Calculations on magnesium orthotitanate (Imma) with r²SCAN0 yield a calculated smallest valence-to-conduction band gap at the same k-point of 6.251 eV.
Calculations on xenon (Im-3m) with GW (G₀W₀@PBEsol) yield a calculated band gap of 9.52 eV. Measurements on Xe (solid) find a band gap of 9.3 eV (at normal density).
Calculations on Zn3MgSe4 (P-43m) (on the lattice of MgZn3Po4) with r2SCAN meta-GGA yield an average electron effective mass of 0.10 m0.
With r2SCAN meta-GGA, we obtain for NiRuTi2As2 (I-42d) an average electron effective mass of 1.07 m0.